DFT results

Q: What does r²SCAN give for Li2CoN (space group P-3m1)?
A: The highest magnetic moment on any atom is 1.47 Bohr magnetons, the saturation magnetic polarisation J_s is 0.00 T and the energy change from FM to the most stable non-FM ordering is -233.6 meV per magnetic atom.

Q: What does r²SCAN give for BaCoN (space group Pnma)?
A: The highest magnetic moment on any atom is 1.55 Bohr magnetons, the saturation magnetic polarisation J_s is 0.33 T, the magnitude of the spin polarization at the Fermi level is 54 % and the energy change from FM to the most stable non-FM ordering is 7 meV per magnetic atom.

Task: estimate the r²SCAN result for Sc3Nb3F20 (space group P1).
Answer: highest magnetic moment on any atom 0.97 Bohr magnetons, saturation magnetic polarisation J_s 0.00 T and energy change from FM to the most stable non-FM ordering -1.2 meV per magnetic atom

Q: What does HSEsol give for In18GeSb6S35 (space group Pm) (remark: the magnetic order is undecided)?
A: The highest magnetic moment on any atom is 0.32 Bohr magnetons and the saturation magnetic polarisation J_s is 0.02 T.